Simulation summary

Q: What does BEEF-vdW give for KBS2O8 (P1) (compare: structure)?
A: The formation energy calculated with the BEEF-vdW functional is -1.580 eV atom⁻¹, the Bayesian error estimate for the energy of formation (BEEF-vdW) is 0.131 eV atom⁻¹, the ensemble standard deviation of the energy relative to the lower-energy structure reported in its trial is 9 meV/atom and the percentage of ensemble members favoring it over the trial's reported lower-energy structure is 0.0 %.

Q: What does BEEF-vdW give for CaB2O4 (Pbcn) (compare: structure)?
A: The formation energy calculated with the BEEF-vdW functional is -2.738 eV atom⁻¹, the Bayesian error estimate for the energy of formation (BEEF-vdW) is 0.255 eV atom⁻¹, the ensemble standard deviation of the energy relative to the lower-energy structure reported in its trial is 22 meV/atom and the percentage of ensemble members favoring it over the trial's reported lower-energy structure is 68 %.
As measured, CaB2O4 (Pbcn) has a formation enthalpy of -2077 kJ/mol (298 K).

Q: What does BEEF-vdW give for Li2Tl (Cmcm) (compare: mixture)?
A: The formation energy calculated with the BEEF-vdW functional is -0.184 eV atom⁻¹, the Bayesian error estimate for the energy of formation (BEEF-vdW) is 0.105 eV atom⁻¹, the spread of ΔE = E − E(competing-phase mixture) is 3 meV/atom and the fraction of the ensemble in which it is lower in energy than the mixture of competing phases is 62 %.

Q: What does BEEF-vdW give for Ta4BeB7 (P-6m2) (compare: mixture)?
A: The formation energy calculated with the BEEF-vdW functional is -0.675 eV atom⁻¹, the Bayesian error estimate for the energy of formation (BEEF-vdW) is 0.117 eV atom⁻¹, the spread of ΔE = E − E(competing-phase mixture) is 23 meV/atom and the fraction of the ensemble in which it is lower in energy than the mixture of competing phases is 17 %.

Q: What does BEEF-vdW give for MoSbTe2 (P-3m1) (compare: mixture)?
A: The formation energy calculated with the BEEF-vdW functional is -0.087 eV atom⁻¹, the Bayesian error estimate for the energy of formation (BEEF-vdW) is 0.107 eV atom⁻¹, the spread of ΔE = E − E(competing-phase mixture) is 15 meV/atom and the fraction of the ensemble in which it is lower in energy than the mixture of competing phases is 0.0 %.